DFT results

With PBE+D3(BJ), we obtain for HfTiCl6 [P312] (at 3 GPa) a net magnetic moment of 0.2 μB per atom.
With optB88-vdW, we obtain for ZrRu2N3 [#139] a net magnetic moment of 0.2 μB per atom.
With r²SCAN, we obtain for NaNdO2 [I41/amd] a net magnetic moment of 0.8 μB per atom.
Calculations on LuCr2Fe10 [#71] with GGA-PBE yield a net magnetic moment of 1.3 μB per atom.
Calculations on NiCo5Pd2 [#156] (-3% biaxial strain in the (0001) plane) with GGA-PBE yield a net magnetic moment of 1.1 μB per atom.
With PBE+U, we obtain for ScBi2FeO6 [#146] a net magnetic moment of 0.5 μB per atom.
With GGA-PBEsol, we obtain for RuMnO4 [#47] (-3% biaxial strain in the (001) plane, other dimensions held) a net magnetic moment of 0.0 μB per atom.
Calculations on Ni [Fm-3m] (spins ferromagnetic) with GGA-PBE yield a net magnetic moment of 0.6 μB per atom. In the lab, Ni (Fm-3m) shows a saturation moment per atom of 0.6 μB (bulk).